First-principles data

With TASK, we obtain for an As vacancy near the interface of Al2O3 on As-terminated In0.5Ga0.5As(001) (1.1 Å into the In0.5Ga0.5As from interface 1, the upper As-terminated (001) face of In0.5Ga0.5As against Al2O3) (remark: one site in one model; one charge is only metastable; the same calculation in HSE06 missed its lab check) a transition level above valence band of In0.5Ga0.5As (+3/+1) of -0.18 eV, a transition level above valence band of In0.5Ga0.5As (+2/+1) of -0.61 eV, a transition level above valence band of In0.5Ga0.5As (+1/0) of 0.91 eV and a transition level above valence band of In0.5Ga0.5As (0/-1) of 1.11 eV.